Calculated properties

r2SCAN+U run on CaMo(BO3)2 in C2/c (remark: has imaginary modes; without LO-TO splitting) finished: highest Γ-point phonon frequency = 1369 cm^-1
DFT (r2SCAN) run on Dion–Jacobson CsBiNb2O7 (remark: without LO-TO splitting) finished: highest Γ-point phonon frequency = 945 cm^-1